Relaxed structures from a DFT study of these cases:
- cleavage on the (10-11) plane of Bi (R-3m); A7 structure
- the (10-11) surface of Bi (R-3m); A7 structure

They can include metastable forms, forms that only their symmetry keeps from distorting, and reference structures, such as a clean host or a free molecule. Many lattices were held, and may come from another functional. Learned potentials proposed many of the starting structures, and made any amorphous part.

A slab (10 Bi atoms), relaxed in r2SCAN with the first 2 atoms held:
10
Lattice="4.5308 0 0 2.2654 4.3435 0 0 0 29.5" pbc="T T F"
Bi 2.265 0.803 13.733
Bi 2.265 3.124 15.744
Bi 4.531 1.918 6.259
Bi 2.265 0.291 7.763
Bi 2.265 3.57 10.075
Bi 4.531 1.846 11.631
Bi 4.531 2.082 17.846
Bi 2.265 0.357 19.402
Bi 2.265 3.637 21.714
Bi 4.531 2.009 23.218

A slab (10 Bi atoms), relaxed in r2SCAN with the first 2 atoms held:
10
Lattice="4.5308 0 0 2.2654 4.3435 0 0 0 29.2" pbc="T T F"
Bi 4.531 1.943 13.733
Bi 2.265 0.803 15.465
Bi 4.527 0.179 5.99
Bi 4.527 3.113 7.495
Bi 2.268 0.997 9.921
Bi 2.269 4.007 11.475
Bi 2.257 3.081 17.722
Bi 4.522 1.745 19.274
Bi 4.502 3.961 21.705
Bi 2.237 2.548 23.21

A slab (20 Bi atoms), relaxed in r2SCAN with the first 4 atoms held:
20
Lattice="4.5308 0 0 0 8.6869 0 0 0 29.2" pbc="T T F"
Bi 0 1.943 13.733
Bi 2.265 6.286 13.733
Bi 2.265 0.803 15.465
Bi 0 5.147 15.465
Bi 0 0.161 5.991
Bi 2.265 4.504 5.991
Bi 0 3.095 7.499
Bi 2.265 7.439 7.499
Bi 2.265 1.001 9.918
Bi 0 5.345 9.918
Bi 2.265 4.007 11.468
Bi 0 8.35 11.468
Bi 2.265 3.083 17.73
Bi 0 7.426 17.73
Bi 0 1.745 19.28
Bi 2.265 6.088 19.28
Bi 0 3.994 21.7
Bi 2.265 8.338 21.7
Bi 2.265 2.585 23.208
Bi 0 6.929 23.208

A slab (20 Bi atoms), relaxed in r2SCAN with the first 4 atoms held:
20
Lattice="4.5308 0 0 0 8.6869 0 0 0 32.9" pbc="T T F"
Bi 2.266 0.801 15.464
Bi 0 5.144 15.464
Bi 2.266 3.122 17.474
Bi 0 7.466 17.474
Bi 2.266 7.617 7.34
Bi 0 5.578 7.407
Bi 2.266 0.713 9.883
Bi 0 5.493 10.411
Bi 2.266 3.842 11.619
Bi 0 8.454 11.714
Bi 2.266 6.188 13.697
Bi 0 2.097 13.852
Bi 2.266 6.17 19.086
Bi 0 2.079 19.241
Bi 2.266 8.5 21.224
Bi 0 4.425 21.319
Bi 2.266 2.774 22.527
Bi 0 7.553 23.055
Bi 2.266 2.688 25.532
Bi 0 0.649 25.598

A slab (40 Bi atoms), relaxed in r2SCAN with the first 8 atoms held:
40
Lattice="9.0617 0 0 4.5308 8.6869 0 0 0 29.2" pbc="T T F"
Bi 4.531 1.943 13.733
Bi 9.062 1.943 13.733
Bi 6.796 6.286 13.733
Bi 11.327 6.286 13.733
Bi 2.265 0.803 15.465
Bi 6.796 0.803 15.465
Bi 4.531 5.147 15.465
Bi 9.062 5.147 15.465
Bi 4.531 0.163 5.988
Bi 9.062 0.163 5.988
Bi 6.796 4.507 5.988
Bi 11.327 4.507 5.988
Bi 4.531 3.095 7.494
Bi 9.062 3.095 7.494
Bi 6.796 7.439 7.494
Bi 11.327 7.439 7.494
Bi 2.265 1.001 9.915
Bi 6.796 1.001 9.915
Bi 4.531 5.345 9.915
Bi 9.062 5.345 9.915
Bi 2.265 4.008 11.467
Bi 6.796 4.008 11.467
Bi 4.531 8.352 11.467
Bi 9.062 8.352 11.467
Bi 2.265 3.081 17.731
Bi 6.796 3.081 17.731
Bi 4.531 7.425 17.731
Bi 9.062 7.425 17.731
Bi 4.531 1.745 19.283
Bi 9.062 1.745 19.283
Bi 6.796 6.088 19.283
Bi 11.327 6.088 19.283
Bi 4.531 3.994 21.704
Bi 9.062 3.994 21.704
Bi 6.796 8.337 21.704
Bi 11.327 8.337 21.704
Bi 2.265 2.583 23.21
Bi 6.796 2.583 23.21
Bi 4.531 6.926 23.21
Bi 9.062 6.926 23.21

A slab (40 Bi atoms), relaxed in r2SCAN with the first 12 atoms held:
40
Lattice="9.0617 0 0 4.5308 8.6869 0 0 0 31.2" pbc="T T F"
Bi 4.531 1.943 13.733
Bi 9.062 1.943 13.733
Bi 6.796 6.286 13.733
Bi 11.327 6.286 13.733
Bi 2.265 0.803 15.465
Bi 6.796 0.803 15.465
Bi 4.531 5.147 15.465
Bi 9.062 5.147 15.465
Bi 2.265 3.124 17.475
Bi 6.796 3.124 17.475
Bi 4.531 7.468 17.475
Bi 9.062 7.468 17.475
Bi 4.503 0.494 6.239
Bi 9.244 0.654 6.424
Bi 10.036 3.52 7.225
Bi 11.38 7.918 7.727
Bi 6.853 7.672 7.814
Bi 3.711 2.675 8.291
Bi 9.247 5.198 9.733
Bi 4.555 5.347 9.821
Bi 6.713 0.975 10.196
Bi 2.227 0.783 10.307
Bi 6.871 4.137 11.431
Bi 2.348 4.094 11.585
Bi 4.306 8.205 11.812
Bi 9.092 8.241 11.807
Bi 4.515 1.95 19.191
Bi 9.048 1.968 19.198
Bi 6.809 6.313 19.19
Bi 11.34 6.274 19.2
Bi 2.343 0.026 21.061
Bi 11.436 8.686 21.065
Bi 8.661 4.252 21.24
Bi 4.567 3.928 21.538
Bi 4.657 7.752 22.885
Bi 9.171 7.896 22.919
Bi 11.036 4.05 23.132
Bi 4.864 2.093 23.947
Bi 7.593 3.427 24.006
Bi 0.825 1.538 24.539
